DFT results

## formation of Rh(SiClF₂)(CO)₂ from RhCl(CO)₂ and SiF₂ via gas-phase insertion
r2SCAN-D4//ωB97X-D3(BJ) results
remark: the same calculation in ωB97M-V missed its lab check on activation energies
singlet TS enthalpy at 298 K with respect to the isolated reactants (step 2 of 2): -200.4 kJ/mol

## gaseous RuBr(CO)3, name: bromotricarbonylruthenium
binary-encounter-Bethe (BEB) theory on Hartree-Fock orbitals with an ωB97M-V threshold results
remark: not checked against measurements; Hartree-Fock's electronic state may differ from DFT's
maximum of the total ionization cross section σ_ion(E) for electron collisions: 16.3 Å²
electron energy at which the ionization cross section peaks: 82 eV

## reactant adduct of the vapor-phase abstraction step Al(CH₃)₂Cl + SiCl₃ → Al(CH₃)₂ + SiCl₄, in the doublet electronic state
ωB97X-D3(BJ) results
molar entropy at 298 K and 1 bar referenced to the isolated reactants: -162.3 J/(mol K)
Al···Cl separation in the additional bonding contact between the reactants: 2.52 Å
Al–Cl Mayer BO (additional inter-reactant bond): 0.35
sum of Hirshfeld atomic charges Σq over the fragment from reactant 1: -0.13 e
net spin population (α − β) on the first reactant moiety: 0.10

## gas-phase reaction NiCl2(cod) → NiCl(cod) + Cl, cod: 1,5-cyclooctadiene
ωB97M-V//PBE0-D3(BJ) results
remark: unsure, as CCSD(T) disagrees; a ground state's spin is unsure
enthalpy of bond dissociation at 298 K: 265.8 kJ/mol
G(products) − G(reactants) at 298 K and 1 bar: 226 kJ/mol
G(products) − G(reactants) at 500 K and 1 bar: 199 kJ/mol
G(products) − G(reactants) at 700 K and 1 bar: 172 kJ/mol

## Al(Me-amd) adsorbed on Al/Co-terminated CoAl(110), Me-amd: N,N'-dimethylacetamidinate
rev-vdW-DF2 results
remark: this method missed its lab check
ΔE_form (ref. Al(s), CH₄(g), NH₃(g), H₂(g)): 1.68 eV

## unsupported (101) nanosheet comprising 2 cationic layers of t-Hf₀.₅Zr₀.₅O₂ (P42/nmc), Miller indices referred to a 3.6 × 3.6 × 5.2 Å cell, alternating Hf and Zr planes, 4 H₂O adsorbed per 45 Å² cell on each surface
HSE06 on r2SCAN+rVV10 geometries results
remark: the same calculation in r2SCAN+rVV10 missed its lab check
specific surface energy (mean of both faces, relative to the crystal and free H2O at 0 K): -0.22 J m-2
total-energy change on adsorption per H₂O added to the pristine slab (negative if stabilizing): -0.942 eV

## bare W(110) against amorphous Si₃N₄ having 4.3 NH₂ and 4.3 NH sites per nm², initial uptake of HfCl4 after the inhibitor iodoethane (100 Pa; a full layer wherever it stays), under 10 Pa of precursor
transition-state theory on r2SCAN+rVV10 (no better than guessing on published processes) results
remark: this method missed its lab check on sticking probabilities; first steps on ideal surfaces, not a film's selectivity; one patch of a glass that a learned potential made; the limits are for a further step that takes 1 s or no time; the slab has a lower form; this approach missed its lab check on selectivity; uptake on Si3N4 may be too high; uptake on W(110) is rough
lower estimate of log10 of the relative uptake rate, W(110) vs. Si₃N₄, at T = 150 °C: -17.5
lower estimate of log10 of the relative uptake rate, W(110) vs. Si₃N₄, at T = 250 °C: -17.6
lower estimate of log10 of the relative uptake rate, W(110) vs. Si₃N₄, at T = 350 °C: -17.6
orders of magnitude by which uptake on W(110) is faster than on Si₃N₄ at 150 °C, upper limit: -4.5
orders of magnitude by which uptake on W(110) is faster than on Si₃N₄ at 250 °C, upper limit: -4.5
orders of magnitude by which uptake on W(110) is faster than on Si₃N₄ at 350 °C, upper limit: -4.5

## single Cr atom on freestanding monolayer 1H-MoTe₂ with an O_Te substitutional defect in the upper face
rev-vdW-DF2 on r2SCAN+rVV10 geometries results
remark: the same calculation in r2SCAN+rVV10 missed its lab check
binding energy at the global-minimum site with respect to the free atom, positive if bound: 2.01 eV
energy at the top of the pass-through barrier, relative to the atom far from the sheet: -0.42 eV
ΔE_min (ref. adatom on pristine sheet): -0.91 eV
relative energy of the pass-through transition state (zero: adatom on pristine sheet): 0.68 eV

## L12 ZrRh₃, (111) single crystal, transport along [101̄], fully diffuse surface scattering (p = 0)
r2SCAN + a Boltzmann size-effect model results
remark: not checked against measurements; its bulk resistivity comes from a calculation that missed its lab check
resistivity at 295 K for a film thickness of 5 nm: 20.2 μΩ-cm
resistivity at 295 K for a film thickness of 10 nm: 16.0 μΩ-cm
resistivity at 295 K for a film thickness of 20 nm: 13.8 μΩ-cm

## the reaction BH2* → BH* + H* on W(110)
RPBE//rev-vdW-DF2 results
remark: not checked against measurements
Δ_rE for separately adsorbed species: -0.06 eV

## Pca2₁ HfO₂ with 3.12% Co on cation sites, compensated by vacancies on 1.56% of O sites, zero stress, single Hf₃₁CoO₆₃ SQS, lowest-energy unconstrained switching path found, 32 f.u. reversed
DFT-LDA results
remark: not checked against measurements
ferroelectric switching energy barrier: 55.7 meV per formula unit

## C54 TiGe₂, (110) top surface, current along [11̄0], single crystal, fully diffuse surfaces, axes chosen so that a < b < c
r2SCAN + a Boltzmann size-effect model results
remark: not checked against measurements; its bulk resistivity comes from a calculation that missed its lab check
ρ(295 K) of a square wire, w = h = 5 nm: 38.5 μΩ-cm
ρ(295 K) of a square wire, w = h = 10 nm: 26.4 μΩ-cm
ρ(295 K) of a square wire, w = h = 20 nm: 20.2 μΩ-cm

## methylated a-SiO₂ (SiOCH model) with 2.8 Si-CH₃ and 1.4 OH per nm², reaction O-H* + Ge2H6 → O-GeH3* + GeH4, 1.45 nm² surface unit cell
rev-vdW-DF2//r2SCAN+rVV10 results
remark: not checked against measurements; one patch of a glass that a learned potential made; the slab may have a lower form
reaction energy to the adsorbed products, relative to the separated reactants: -0.35 eV
ΔE, separated reactants → separated products: -0.05 eV
energy of desorption of the volatile product: 0.30 eV

## gaseous HfO(OH), name: hydroxooxohafnium
ωB97X-D3(BJ) results
ω_harm (mode 1 of 6, numbered by increasing wavenumber): 189 cm^-1
ω_harm (mode 2 of 6, numbered by increasing wavenumber): 482 cm^-1
ω_harm (mode 3 of 6, numbered by increasing wavenumber): 510 cm^-1
ω_harm (mode 4 of 6, numbered by increasing wavenumber): 670 cm^-1
ω_harm (mode 5 of 6, numbered by increasing wavenumber): 957 cm^-1
ω_harm (mode 6 of 6, numbered by increasing wavenumber): 3954 cm^-1

## pristine iridium (111) substrate, C atom (in C6H18HfN3; bonded to 3 H and N; C-N 1.45 Å) of the adsorbed product of the step Hf(NMe2)4 → Hf(NMe2)3* + NMe2*, θ = 0.98 nm⁻²
r2SCAN+rVV10 results
remark: the product may have lower forms
shortest C–H bond: 1.09 Å
maximum bond distance r_max(C–H): 1.10 Å
vertical distance above the highest heavy atom of the adsorbate-free surface: 4.0 Å

## R3m-phase InGaZnO₄ doped on the Ga site at Ce/(Ce + Ga) = 25 at.% (3.1×10²¹ Ce atoms/cm³), host crystal with unmixed Ga and Zn layers at its undoped r2SCAN lattice constants, regularly spaced neutral dopants, without spin-orbit effects
HSE06 on r2SCAN geometries results
remark: not checked against measurements
calculated mean energy of the majority-spin Ce f level in the gap (above the valence band edge): 2.91 eV
calculated bottom of the majority-spin Ce f level in the gap (above the valence band edge): 2.42 eV
calculated top of the majority-spin Ce f level in the gap (above the valence band edge): 3.03 eV
filling of the majority-spin Ce f level in the gap: 99 %
share on Ce of the majority-spin Ce f level in the gap: 89 %

## CCHCHC(O)CHC adsorbed on the Ru (101̄5) facet
rev-vdW-DF2 results
remark: this method missed its lab check
ΔE_f (vs. CH₄(g), H₂O(g), H₂(g)): 5.40 eV

## α-Al2O3 (space group R-3c), C on Al's site next to N on O's site, in its lowest form at each charge
DD-r2SCAN results
remark: not checked against measurements
algebraically smallest eigenvalue of P_ij, the elastic dipole tensor, in the 0 charge state (positive if the crystal expands): -4.8 eV
median of the three elastic dipole tensor eigenvalues for the defect with charge 0 (positive when the crystal tends to expand): -2.2 eV
largest principal value of the elastic dipole tensor in charge state 0 (positive for lattice expansion): 10.3 eV

## bare Cu(111), O atom (bonded to C and Si, and to Cu of the surface) of intact adsorbed SiMe3(OMe), coverage 1.14 per nm²
PBEsol ΔSCF on r2SCAN+rVV10 geometries results
remark: not checked against measurements
core-level O 1s binding-energy shift (relative to O bonded to C and Si in gaseous SiMe3(OMe), after adding the adsorbate-free surface's work function): -0.53 eV

## gas-phase dissociation MoCpCl2 → MoCpCl + Cl
B2GP-PLYP-D3(BJ)//ωB97X-D3(BJ) results
remark: not checked against measurements
ΔE_diss(0 K): 3.78 eV

## gas-phase dissociative ionization e⁻ + AsH2(OiPr) → AsH2 + OiPr⁺ (rearranged) + 2 e⁻
r2SCAN-D4//ωB97X-D3(BJ) results
remark: not checked against measurements
thermodynamic threshold energy at 0 K: 8.32 eV

## ScAl intermetallic (space group Pm3̄m), Sc substituting for Al and paired with an Al self-interstitial, most stable configuration found
PBEsol + dilute-defect thermodynamics with r2SCAN vibrations results
remark: not checked against measurements
log10 of the equilibrium defect site fraction (per lattice site) at 400 °C, on-stoichiometry: -24.6
log₁₀ of the thermal-equilibrium defect concentration per lattice site at 400 °C for an 0.2 at.% Al excess: -26.4
log₁₀ of the thermal-equilibrium defect concentration per lattice site at 400 °C for an 0.2 at.% Sc excess: -22.9

## He–Kr pair (neutral atoms, isolated), ΔE = E_pair − ΣE_atom, lowest electronic state identified
scalar-relativistic PBE0 results
remark: the same calculation in r2SCAN missed its lab check on noble gases' repulsion below 80 eV
E_int at R = 1.3 Å: 10.07 eV
E_int at R = 1.4 Å: 7.336 eV
E_int at R = 1.5 Å: 5.306 eV
E_int at R = 1.6 Å: 3.811 eV
E_int at R = 1.8 Å: 1.927 eV
E_int at R = 2 Å: 0.950 eV

## the coincidence interface of Al3Sc(111) with Ru(0001), matched at 3:13 surface cells, rotated by 16.1°, Ru strained by 2.7% and 2.7%
r2SCAN+rVV10 results
remark: the same calculation in r2SCAN missed its lab check; an idealized interface
interfacial work of adhesion: 4.46 J m-2